Simulation summary

B2 Co1 Pt1 (I4̄m2), (001) plane strained biaxially by +0.5% by DFT (PBE) -> cell length a 3.184 Å, unit-cell edge length c 14.90 Å, theoretical density 12.12 g/cm3, nearest-neighbor distance averaged over all atoms 1.996 Å, shortest Pt nearest-neighbour distance 2.304 Å, longest Pt bond length in the first coordination shell 2.811 Å
Bi2 In1 Tl1 (P4/mmm) by DFT (r2SCAN) -> D(E) averaged from about 0.2 eV below to about 0.2 eV above EF 0.548 states/eV per atom
Ca1 O6 Pb1 Zr2 (P4/mmm) by DFT (PBEsol) (remark: doubtful: it includes the strain energy of another functional's geometry) -> ΔHf -2.96 eV/atom
Ge2 Hf1 N4 (Cc), (100) biaxial strain, ε∥ = +1.5%, ε⊥ = 0 by DFT (PBEsol) -> strain energy 6.814 meV/atom, mean biaxial stress (tension positive) 6.026 GPa